Calculated properties

NbSiO4 (space group C2, monoclinic)
functional: r2SCAN+rVV10
E_form: -2.91 eV/atom

WSb2Se5 (space group P3, trigonal)
functional: r2SCAN+rVV10
E_form: -0.36 eV/atom

DyNiPtO4 (space group P-1, triclinic)
functional: r2SCAN+U
E_form: -2.01 eV/atom

Mn2RhPt (space group Pmmm, orthorhombic)
functional: r²SCAN
E_form: -0.59 eV/atom

RhSb (space group Pnma, orthorhombic)
functional: r²SCAN
E_form: -0.52 eV/atom

BiGeSe4 (space group P3, trigonal)
functional: r2SCAN+rVV10
E_form: -0.26 eV/atom

aluminum azide (Al(N3)3) (space group R-3m, rhombohedral)
functional: r²SCAN
E_form: 0.32 eV/atom

Gd3Y5O12 (space group P1, triclinic)
functional: r²SCAN
E_form: -3.81 eV/atom

aluminum monofluoride (AlF) (space group P4/nmm, tetragonal)
functional: r²SCAN
E_form: -1.77 eV/atom

LaRhCuZn (space group P2/m, monoclinic)
functional: r2SCAN+rVV10
E_form: -0.40 eV/atom

Mg3W5Ag2 (space group P4/nmm, tetragonal)
functional: r²SCAN
E_form: -0.06 eV/atom

PdNbO4 (space group P21/c), no spin
functional: r²SCAN
E_form: -1.78 eV/atom